First-principles data

When W3Se2Te4 (#156) is calculated with r2SCAN+rVV10, the cell length a is 3.451 Å, the c lattice constant is 21.48 Å, the ρ_calc is 9.140 g cm⁻³ and the mean nearest-neighbor separation is 2.660 Å.